At the DFT-LDA level, Sn_Li in α-dilithium oxide (x_Sn = 6.25%) (remark: doubtful: the moment doesn't fit the electron count, so bands are partly filled on this k-mesh) shows a net magnetic moment of the simulation cell (spin only) of 0.780 μ_B and a max. atomic spin moment ms of 0.167 μ_B.
According to DFT-LDA, CaCu7O12 (space group Im-3) has a DOS within ~0.4 eV of EF of 0.575 states/eV per atom.
According to r2SCAN meta-GGA, the monoclinic Rh2AsSb (0 0 1) surface (space group P21/c, #14) (11.5 Å slab) has a mean nearest-neighbour (NN) spacing of 2.469 Å, a geometric slab thickness excluding atomic radii of 11.18 Å and a minimum distance between any two atoms of 2.319 Å.
At the HSE06 hybrid DFT level, Na_K in rhombohedral potassium metathioborate (space group R-3c, #167) (sublattice concentration 1/6) shows a calculated widest DOS gap near the Fermi level EF of 3.807 eV and a calculated E_gap (HOMO-LUMO) of 3.807 eV.
According to vdW-DF3-opt2, a (110) surface slab of MgYPdAu (~12 Å thick) has a DOS within ~0.2 eV of EF of 0.616 states/eV per atom.
At the HSE06 hybrid DFT level, Ag_Au in cubic MgScPtAu (space group F-43m, #216) (sublattice concentration 1/16) shows a DOS within ~0.4 eV of EF of 0.415 states/eV per atom.
According to DFT (PBEsol), Bi_Si in gamma-pentaniobium trisilicide (x_Bi = 16.7%) (remark: doubtful: the average over energy may be far from the value at the Fermi level itself, and can even change the other way) has a DOS within ~0.4 eV of EF of 0.584 states/eV per atom.
According to DFT (PBEsol), neutral V_Ca (site 1 of 3) in monoclinic Ca5CoO6 (space group C2/m, #12) (36-atom simulation cell) has a net magnetic moment of the simulation cell (spin only) of 11 μ_B and a max. atomic spin moment ms of 2.727 μ_B.
According to PBEsol+DMFT, the orthorhombic Cr4N (0 1 0) surface (space group Fdd2, #43) (4.6 Å slab) has a largest persistent d-electron local moment in the paramagnet of 1.755 μ_B and a largest instantaneous d-electron local moment of 2.608 μ_B.
At the r2SCAN meta-GGA level, neutral La_i in tetragonal LaMn4Al8 (space group I4/mmm, #139) (26-atom cell, chemical potentials of the pure elements) (remark: not the ground state; doubtful) shows a formation energy of 5.53 eV.
At the DFT (PBEsol) level, the orthorhombic europium dihydride (0 1 0) surface (space group Pnma, #62) (5.4 Å slab) shows a net spin moment of 2.33 μB/atom.
According to HSE06 hybrid DFT, neutral V_Ta (4-fold site) in tetragonal BaTa5O8 (space group P4/m, #83) (28-atom cell, chemical potentials of the pure elements) (remark: doubtful: it includes the strain energy of another functional's geometry) has a formation energy of 4.66 eV.
At the optB88-vdW level, the rhombohedral SrPdF6 (11-20) surface (space group R-3m, #166) (14.5 Å slab) shows a calculated bandgap of 1.99 eV.
According to PBEsol+U, the orthorhombic MgZn2S2Te (1 0 0) surface (space group Imm2, #44) (10.0 Å slab) has a valence band maximum below the vacuum level of 5.27 eV.
At the evGW@r2SCAN level, Bi2Al4O9 (space group Pbam) shows a calculated widest DOS gap near the Fermi level EF of 5.001 eV and a calculated E_gap (HOMO-LUMO) of 5.001 eV.
At the GAM level, monoclinic Ti3Co3NiPtAl2 (space group Cm, #8) shows a DOS within ~0.4 eV of EF of 0.827 states/eV per atom, a degree of spin polarisation around EF of 1.07 % and a max. atomic spin moment ms of 1.210 μ_B.